Crystal; Symmetry; System; Method; Remark; Result
Fe5AlSi4; P4/mmm; (101) surface, 5.4 Å slab; PBEsol+SOC; -; vacuum work function 4.54 eV
VRh; P4/mmm; (101) surface, 10.8 Å slab; GGA-PBEsol; doubtful: the cells may differ in a second way, such as a distortion that only some of them made, so their differences needn't come from the stated change; specific surface energy 2.50 J/m2